Calculated properties

We ran DD-PBE0 on HSE06 geometries on substitutional magnesium on the aluminum site next to substitutional boron on the aluminum site (Mg_Al–B_Al) in AlN (charge +1, spin 1, about Cs symmetry, nucleus: Al with 4 N at 1.86 to 1.90 Å, 1.9 Å from the atom with the most spin, mean of 2 alike) and found that its ²⁷Al quadrupolar coupling constant is 4.08 MHz and its integrated spin magnetization in the atom's Voronoi volume is 0.003 electrons.
We ran HSE on the hydrogen interstitial next to substitutional aluminum on the zirconium site (H_i–Al_Zr) in ZrHfO4 in Pc (polar orthorhombic phase, Hf and Zr in alternate (001) planes, charge -1, spin 1/2, about C1 symmetry, nucleus: O with 2 Zr at 2.11 to 2.30 Å and 2 Hf at 2.13 to 2.17 Å, 2.3 Å from the atom with the most spin) (remark: this charge is never the stable one) and found that its ¹⁷O A-tensor eigenvalue of smallest magnitude is -0.64 MHz, its oxygen-17 hyperfine interaction tensor eigenvalue with the middle absolute value is -1.42 MHz, its largest-magnitude principal value of the ¹⁷O hyperfine tensor is -19.3 MHz and its core contribution to the ¹⁷O Fermi contact term is 3.85 MHz.
When substitutional platinum on the gallium site (Pt_Ga) in GaN (charge -1, spin 1, about C3v symmetry, nucleus: N with 4 Ga at 1.93 to 1.96 Å, 4.96 Å from the atom with the most spin, mean of 6 alike) is calculated with DD-PBE0 on HSE06 geometries, the isotropic ¹⁴N hfcc is 2.04 MHz, the axial part b of the ¹⁴N hyperfine interaction (A∥ = a_iso + 2b) is 0.27 MHz, the quadrupolar coupling constant C_Q for nitrogen-14 is -0.15 MHz and the integrated spin magnetization in the atom's Voronoi volume is 0.010 electrons.
When one Br atom + pristine 1L-WSe2 (1H phase, no substrate) is calculated with rev-vdW-DF2 on r²SCAN+rVV10 geometries (remark: r2SCAN+rVV10 missed the one such barrier measured; bonds of the sheet break open; new bonds form within the sheet; the atom probably desorbs more easily than it passes; partly strain, at r2SCAN+rVV10's lattice constant), the energy barrier for passing through the sheet from the landing site is 7.53 eV.
We ran rev-vdW-DF2//r²SCAN+rVV10 on the reaction O-H* + O-GaCl2* → (O)2GaCl* + HCl (later ligand exchange; following O-H* + GaCl3 → O-GaCl2* + HCl; the grafted Ga is bonded to one O and two OH of the surface) on hydroxylated (010) surface of β-Ga2O3 with terminal and bridging OH densities of 5.8 and 5.8 nm⁻², respectively (1.37 nm² cell) (remark: not checked against measurements) and found that its reaction energy with products at infinite separation is 1.54 eV, its reaction energy including product desorption, at the best site found is 1.51 eV, its pre-desorption reaction energy (to adsorbed products) is 1.20 eV and its product desorption energy is 0.35 eV.
When Ag on C's site in C in Fd-3m (charge +2, spin 1/2, about C3v symmetry, nucleus: C with 4 C at 1.52 to 1.54 Å, 3.64 Å from the atom with the most spin, mean of 3 alike) is calculated with r²SCAN on HSE06 geometries, the integrated spin magnetization in the atom's Voronoi volume is 0.012 electrons.
When (La, Sc) co-substituted perovskite CaTiO3 (4 La on Ca sites and 4 Sc on Ti sites per 8 formula units) (one quasi-random cell, stress-free, space group P1, pseudocubic axes a ≤ b ≤ c) is calculated with r²SCAN+rVV10 (remark: not checked against measurements; the perovskite cell's tilts and polarity may come from its cation order; the cell is polar, so this may be a frozen ferroelectric's response; includes local shifts around the defects), the ionic polarisation using formal charges is 4.9 μC/cm2.
We ran r²SCAN+rVV10 on single-layer SnSe with the SnS-type structure (at -1% biaxial strain, in a form that is relaxed from a start with the two planes slid opposite ways, and the metals close together between the chalcogens, on the polar form's lattice) (remark: not checked against measurements) and found that its total-energy difference E − E(polar) is 229.37 meV per 4-atom cell.
We ran rev-vdW-DF2//r²SCAN+rVV10 on the etch step *RuO3 + *O → RuO4(g) (the Ru is an adatom, and takes O from the terrace) on (0001) surface of ruthenium carrying 4.0 O per nm² on the terrace (1.01 nm² cell) (remark: not checked against measurements; other bonds change too) and found that its ΔE_rxn (to separated products) is 4.52 eV, its energy change of the surface reaction up to the adsorbed products, without desorption is 0.76 eV, its E_des of the gaseous product is 3.76 eV and its ΔE_des of the volatile product from its most stable adsorbed configuration located is 3.97 eV.
We ran HSE06-D3(BJ)//r²SCAN+rVV10 on the reaction Ga(acac)2* + F* + Hacac(g) → Ga(acac)3* + HF(g) at a top Ga atom (originally bonded to 6 F) on GaF3(01-12) at its sixfold site (2.01 nm² cell) (remark: not checked against measurements; a state may be metastable) and found that its reaction energy of ligand uptake is 1.10 eV.
We ran r²SCAN on an In atom (bonded to 6 O; 3.30 Å from the defect) at an O vacancy with one H 3.7 Å away (charge +1; as H on metal; the missing O was bonded to 3 In and 1 Zn; the metals nearest to the vacant site are Zn at 1.6 Å, In at 2.1 Å, In at 2.6 Å, Zn at 3.0 Å and In at 3.0 Å) in amorphous InGaZnO_x (In/Ga/Zn molar ratio 5/1/3) (remark: not checked against measurements; a learned potential made the glass; without the cell's charged background, about 0.2 eV higher per unit of positive charge; with the core hole its sign may differ) and found that its initial-state ΔBE(In 1s) vs. the In mean in the defect-free film is 0.27 eV and its change in the atom's initial-state In 1s binding energy on introducing the defect is 0.02 eV.
We ran RPBE on r²SCAN+rVV10 geometries on a shorted capacitor of polar (Pca21) Hf0.5Zr0.5O2 (001) between O-ended IrO2(100) electrodes (8 cation planes thick, ordered alloy, rutile IrO2 strained to fit the film, abrupt single-domain model, polarization counted from cubic fluorite, with 1/2 O added for each outermost cation at its top interface, polarized toward the top interface, reached by spontaneous reversal from the opposite polarity) (remark: not checked against measurements) and found that its out-of-plane electric field E_film (negative if opposed to the polarization P) is -5.2 MV/cm.
When substitutional rhenium on the hafnium site (Re_Hf) in zircon-type HfSiO4 is calculated with G0W0 from r²SCAN + r²SCAN relaxation energies (remark: spin-orbit coupling matters here, and is left out; less sure for a partly filled d or f shell; the carriers may be the host's own; a charge may not be stable; the host's gap may be too narrow; a doubtful quasiparticle; not converged with the cell's size; not checked against measurements), the ε(3-/2-) − E_v is 7.24 eV.
When the reaction Sc(Me-amd)Cp2* → ScCp2* + Me-amd* on Al/Sc-terminated Al3Sc(111) precovered with 6.9 H per nm² (2.03 nm² cell, Me-amd: N,N'-dimethylacetamidinate) is calculated with optB88-vdW//rev-vdW-DF2 (remark: the same calculation in rev-vdW-DF2 missed its lab check on clean surfaces' barriers; the search may have missed a lower arrangement of the layer; any barrier to entering the layer is left out; only an estimate, as no saddle converged; further bonds break past the saddle), the apparent activation barrier, referenced to the gas-phase reactant is 0.01 eV.
When the band of the antisymmetric deformation of CH3 bonded to O (2 modes per cell) at the reacting site after the step O-H* + SiMe3(OMe) → O-SiMe2(OMe)* + CH4 on amorphous SiO2 with 4.1 OH/nm² (1.5 nm² cell) is calculated with rev-vdW-DF2 (remark: such values missed their lab check in r2SCAN+rVV10; one small patch, and a learned potential made the glass; the product may have lower forms), the intensity-weighted band center in the harmonic approximation is 1444 cm^-1.
When a neutral C atom on Si's site in clean Si(001)-2×1, calculated in a cell of four dimers (1.18 nm² cell) is calculated with r²SCAN+rVV10, the change in the cell's outward dipole (with C in the second atomic layer, from the slab with C in the ninth atomic layer) is -0.01 e Å.
When the reaction Ca-O + HF → Ca-F + H-O of one molecule with one Ca-O bond in non-crystalline CaMgSi2O6 (mean over 3 typical bonds) is calculated with r²SCAN on r²SCAN+rVV10 geometries (remark: the same calculation in r2SCAN+rVV10 missed its lab check on reaction energies; a learned potential made the glass; the search is unsure in glasses with a metal; many such bonds gave no path; at some sites the attacked bond doesn't fully break; at some sites it includes a lasting rearrangement of the glass), the reaction energy relative to the gas-phase molecule and the pristine glass (negative = exothermic) is -0.02 eV.
When gaseous Pt(CO)2(NMe3)⁺ (doublet, cation of: dicarbonyl(trimethylamine)platinum) is calculated with ωB97X-D3(BJ), the highest Hirshfeld spin density on any one CO ligand is 0.11 and the NMe3 Hirshfeld spin population is 0.1.
We ran r²SCAN+rVV10 on the reaction SiHCl2* → SiCl2* + H* (decomposition of an adsorbed fragment; the group's H moves to a surface Ge atom that is two bonds from its site, and its Si atom bonds to a surface Ge atom that is two bonds from its site) at the two atoms of one dimer (Ge-SiHCl2 and Ge-H) on otherwise clean Ge(001)-2×1 (2.56 nm² cell) (remark: a state with two lone dangling bonds may have a lower, spin-polarized form) and found that its difference in zero-point energy between products and reactants (products minus reactants) is -0.02 eV.
We ran r²SCAN on an In atom (bonded to 5 O; 2.81 Å from the defect) at interstitial H (charge +1; as a hydroxyl; nearest metals Zn at 2.6 Å, Ga at 2.8 Å, In at 2.8 Å, In at 2.8 Å and Ga at 2.9 Å) in amorphous InGaZnO_x (In/Ga/Zn molar ratio 2/1/3) (remark: not checked against measurements; a learned potential made the glass; includes a lasting rearrangement of the glass; without the cell's charged background, about 0.2 eV higher per unit of positive charge; with the core hole its sign may differ) and found that its initial-state ΔBE(In 1s) vs. the In mean in the defect-free film is -0.42 eV and its change in the atom's initial-state In 1s binding energy on introducing the defect is 0.08 eV.
We ran r²SCAN on HSE06 geometries on an arsenic vacancy next to gallium on the arsenic site (V_As–Ga_As) in GaAs (charge +2, spin 1/2, about Cs symmetry, nucleus: Ga with 1 Ga at 2.45 Å and 3 As at 2.47 to 2.50 Å, 2.45 Å from the atom with the most spin) (remark: probably depends on the cell's size; the isotropic part lacks core polarization; in a test radical the isotropic part was over 25% off the all-electron value) and found that its ⁶⁹Ga isotropic hyperfine coupling is -28.9 MHz and its axial hyperfine coupling constant b of ⁶⁹Ga (with A∥ = a + 2b) is 0.39 MHz.
We ran HSE on an As vacancy with added O near the interface of Al2O3 on GaAs(001) terminated by Ga (1.7 Å into the GaAs from interface 1, the upper cation-terminated (001) face of GaAs against Al2O3) (remark: one site in one model; the defect moves or rebonds away from this site; includes a wider rearrangement of the stack; a lower state of another sort isn't counted; not checked against measurements) and found that its binding energy of O relative to a free O atom (positive if bound), charge state +1 before and after binding is 5.79 eV, its energy gain upon attaching an isolated oxygen atom with the electron chemical potential at the VBM of GaAs is 5.79 eV and its binding energy relative to an isolated O atom with the Fermi level at midgap of GaAs (positive = bound) is 5.79 eV.
We ran r²SCAN on TiSi2 in P6222 (C40 structure, in tension along [10-10], other stresses relaxed) and found that its stored elastic energy at 15% elongation is 201.6 meV/atom.
We ran DD-r²SCAN on substitutional cobalt on the boron site (Co_B) in c-BN (net spin 2 μB at charge 0 and 3 μB at charge -1) (remark: such values missed their lab check) and found that its reorganisation energy λ for q = 0, starting at the q = -1 equilibrium geometry is 0.52 eV, its HR factor, q = 0, starting at the q = -1 geometry is 5.3, its effective vibrational quantum ħΩ at charge 0 along the generalized coordinate Q between charge states 0 and -1 is 86 meV, its reorganisation energy λ for q = -1, starting at the q = 0 equilibrium geometry is 0.57 eV, its HR factor, q = -1, starting at the q = 0 geometry is 5.5 and its effective vibrational quantum ħΩ at charge -1 along the generalized coordinate Q between charge states 0 and -1 is 91 meV.